Calculated properties

## protolytic ligand substitution of IrF$_6$(g) with CH$_3$C(O)OH(g) that produces Ir(CH$_3$C(O)O)F$_5$(g) and releases HF(g)
ωB97X-D3(BJ) results
ΔS$_{rxn}$ at 298 K and 1 bar: -3.9 J/(mol K)
ZPE contribution to the enthalpy of reaction: -12.3 kJ/mol